Calculated properties

r2SCAN+rVV10 predicts that KMgVO4 (Cc, #9) has a density of 2.63 g/cm³, an energy above competing phases of 43 meV/atom and a cohesive energy of 5.42 eV/atom.
HSE predicts that Lu2AgCuSe4 (P2/m, #10) has a calculated least direct gap of 2.29 eV.
Experiment gives PuF3 (hexagonal, P-3c1) a formation enthalpy of -1552 kJ/mol. r²SCAN predicts that PuF3 (P63/mmc, #194) has a formation energy of -4.2 eV per atom.
r2SCAN, from the Fermi surface gives Fe2CoRh (Fm-3m, #225) a mean plasma frequency of 6.46 eV.
HSE predicts that K2As (R-3m, #166) has a net magnetic moment of 0.0 μB per atom.
GGA-PBE predicts that A15 Zr3Sn has a net magnetic moment of 0.0 μB per atom.
GGA-PBE predicts that KNa5O3 (P3m1) has a formation energy of -1.1 eV per atom.
r²SCAN gives CuAl3As2Se2 (P-4m2, #115) a density of 4.22 g/cm³, an energy above competing phases of 10 meV/atom and a cohesive energy of 3.86 eV/atom.
r2SCAN+rVV10 gives TaSCl3 (P-421m, #113) a net magnetic moment of 0.0 μB per atom.
r2SCAN+U gives FrFeMo2O8 (C2/m, #12) a volume of 19 Å³ per atom.
r2SCAN+rVV10 predicts that Ca3Mg3N4 (P3m1, #156) has a net magnetic moment of 0.0 μB per atom.
r2SCAN fit to orders, Monte Carlo gives Li4CaZnFe4O10 (P1) (transition: Curie) a Curie temperature by the fit to orders of 401 K.
r2SCANh predicts that MoSb2O6 (P-1, #2) has a formation energy of -1.7 eV per atom.
r²SCAN predicts that Mn4Cu2CdP4 (Pmm2, #25) has a net magnetic moment of 0.0 μB per atom.
r²SCAN gives TaMoReB6 (P3m1, #156) (non-spin-polarized) a bulk modulus of 316 GPa.
r²SCAN gives CaBeAs2 (P21/m) a formation energy of -0.8 eV per atom.